DFT results

crystal & space group & system & measured & functional & remark & ΔH$_f$ [eV atom⁻¹] \\
\hline
ZnPb2O3 & P4/nmm & - & - & DFT (r2SCAN) & doubtful: it includes the strain energy of another functional's geometry & -1.3 \\
Lu$_2$YN$_3$ & Immm & - & - & DFT (PBE) & doubtful & -1.7 \\
Na$_2$Cu$_4$S$_3$ & C2/m & - & - & DFT (LDA) & doubtful: it includes the strain energy of another functional's geometry & -0.6 \\
AlBP2 & C2/m & - & - & DFT (LDA) & - & -0.1 \\
TaC & F$\bar{4}$3m & - & TaC (cubic face-centered, Fm-3m): formation enthalpy -34 kcal/mol & PET-MAD-S 1.6 (machine-learned potential) & - & -0.2 \\
Ag$_3$Cu$_3$Sn$_2$ & Pm & - & - & MACE-MPA-0 (machine-learned potential) & - & 0.1 \\
Sr2SnTiO6 & I4/m & - & - & optB88-vdW & doubtful: it includes the strain energy of another functional's geometry & -3.0 \\
MnAuNiIn & P$\bar{4}$3m & - & - & PET-OMat-S (machine-learned potential) & - & -0.1 \\
GaAl$_2$BN$_4$ & Pmm2 & - & - & DFT (r2SCAN) & - & -1.0 \\
HfSn$_3$O$_8$ & Pmmm & - & - & vdW-DF-C09 & doubtful: it includes the strain energy of another functional's geometry & -2.3 \\
Bi$_2$GaAlO$_6$ & P$\bar{6}$m2 & - & - & DFT (PBE) & doubtful: it includes the strain energy of another functional's geometry & -1.6 \\
In$_3$GaAl$_3$As$_7$ & R3m & - & - & DFT (PBEsol) & - & -0.3 \\
LiScCoF6 & P42nm & - & - & PBE+U & - & -3.4 \\
HfNbAlC & P$\bar{3}$m1 & - & - & DFT (r2SCAN) & - & -0.7 \\
ZrTi$_3$Si$_4$ & P2$_1$/m & - & - & PET-MAD-S 1.6 (machine-learned potential) & - & -0.8 \\
NaLiTa2O6 & Pmm2 & - & - & SevenNet-0 (machine-learned potential) & - & -2.7 \\
VMo2Si6 & Fmmm & - & - & DFT (PBE) & - & -0.5 \\
TiSO$_5$ & Pnma & - & TiSO5 (phase not stated): formation enthalpy -1637 kJ/mol (298 K) & DFT (PBE) & - & -2.0 \\
NaEuCd2 & P4/mmm & - & - & SevenNet-l3i5 (machine-learned potential) & - & -0.2 \\
CaMnAsBi & I4/mmm & - & - & DFT (r2SCAN) & doubtful: it includes the strain energy of another functional's geometry & -0.7 \\
Ti$_8$C$_5$ & R$\bar{3}$m & - & - & DFT (r2SCAN) & - & -0.9 \\
In$_5$Te$_3$S$_2$ & I4/mmm & - & - & PBE+D4 & doubtful: it includes the strain energy of another functional's geometry & -0.4 \\
YAlGe & Cmcm & - & - & vdW-DF-C09 & doubtful: it includes the strain energy of another functional's geometry & -0.8 \\
CdCl2 & Fm-3m & - & CdCl2 (C19, R-3m): formation enthalpy -391.5 kJ/mol, or -1.353 eV/atom (298.15 K) & DFT (LDA) & - & -1.3 \\
LuAgNi$_6$O$_8$ & R$\bar{3}$ & - & - & PBE+U & - & -1.2 \\
MnGa$_2$Se$_4$ & I$\bar{4}$2m & - & - & DFT (PBEsol) & doubtful: it includes the strain energy of another functional's geometry & -0.5 \\
GaAlO3 & R32 & R32 order with 12% unlike pairs & - & DFT (LDA) & doubtful: it includes the strain energy of another functional's geometry & -2.8 \\
InScN$_2$ & R3m & - & - & rev-vdW-DF2 & - & -0.9 \\
HfZrTi$_2$O$_8$ & Pm & - & - & DFT (PBE) & doubtful: it includes the strain energy of another functional's geometry & -3.2 \\
Hf3Ti2NbN6 & Amm2 & - & - & DFT (LDA) & doubtful: it includes the strain energy of another functional's geometry & -2.2 \\
Hf3V2N5 & Immm & - & - & LAK & doubtful: it includes the strain energy of another functional's geometry & -1.6 \\
Sr$_2$Hf$_2$SiCl$_5$ & Immm & - & - & DFT (r2SCAN) & doubtful: it includes the strain energy of another functional's geometry & -1.8 \\